First-principles data

Compound & Symmetry & Case & Functional & Remark & Average DOS within approximately ±0.4 eV of the Fermi level [states/eV per atom] \\
\hline
WN (tungsten nitride) & #186 & (10-10) facet, film thickness 5.0 Å & r²SCAN & doubtful & 0.743 \\